DFT results

Task: estimate the rev-vdW-DF2 result for molybdenum (111) substrate carrying an adsorbed layer of atomic boron (1.2 nm² cell) (remark: the surface itself rearranges).
Answer: adlayer formation energy per adsorbate at 14.1/nm², with gaseous BH3 and H2 as reference states -1.72 eV